DFT results

| compound | method | remark | result |
|---|---|---|---|
| silicon ditelluride (0001) on ScPd3(111) | r²SCAN+rVV10 | - | work of separation 1.94 J/m²; shortest distance across 2.56 Å; contact potential 0.39 eV |
| P63/mmc Ru(10-11) on Pnnm CaCl2(010) | r²SCAN+rVV10 | this method failed a lab check: work of separation | work of separation 0.72 J/m² |
| copper aluminum ditelluride (110) on aluminum antimonide (110) | r²SCAN+rVV10 | - | work of separation 1.21 J/m²; shortest distance across 2.53 Å; interface dipole 0.03 eV |
| bismuth triiodide (0001) on barium fluoride (111) | r²SCAN+rVV10 | - | work of separation 0.27 J/m²; shortest distance across 3.54 Å; interface dipole -0.13 eV |
| R-3m Ba3V2O8(01-12) on R-3m Ba2NF(10-14) | r²SCAN+rVV10 | - | work of separation 0.68 J/m²; shortest distance across 2.44 Å; interface dipole -0.21 eV |
| δ-NbN(100) on Zr3GeO8(001) | r²SCAN+rVV10 | this method failed a lab check: work of separation | work of separation 1.78 J/m² |
| samarium(0001) on cadmium metaarsenate (10-11) | r²SCAN+rVV10 | this method failed a lab check: work of separation | work of separation 6.48 J/m² |
| gallium antimonide (110) on copper zinc germanium selenide (101) | r²SCAN+rVV10 | - | work of separation 0.77 J/m²; shortest distance across 2.46 Å; interface dipole -0.44 eV |